With r²SCAN+rVV10//rev-vdW-DF2, we obtain for CH3C(CH2)OH(ads) → CH3C(CH)OH(ads) + H(ads) on CoSi2(110) with mixed Co/Si termination (remark: the same calculation in rev-vdW-DF2 missed its lab check) an activation barrier from the adsorbed reactant of 0.89 eV and an energy of the transition state relative to the gas-phase reactant of -0.62 eV. Calculations on the reaction cyclo[C(CH2CH3)CH2CHCHCHCH]* → PhEt* + H* on Mo(110) (PhEt: ethylbenzene) with rev-vdW-DF2 (remark: this method missed its lab check) yield an activation barrier from the adsorbed reactant of 0.07 eV. Calculations on the reaction Ru(PF2)2(PF3)2* → Ru(PF2)(PF3)2* + PF2* on Ru(0001) with r²SCAN+rVV10//rev-vdW-DF2 (remark: the same calculation in rev-vdW-DF2 missed its lab check) yield an activation barrier from the adsorbed reactant of 0.26 eV. Calculations on the reaction AlH(N(CH3)2)* → Al(N(CH3)2)* + H* on Al-terminated Al3Ta(110) with optB88-vdW//rev-vdW-DF2 (remark: the same calculation in rev-vdW-DF2 missed its lab check; the top lies below the separated reactants or products) yield an activation barrier from the adsorbed reactant of 0.76 eV.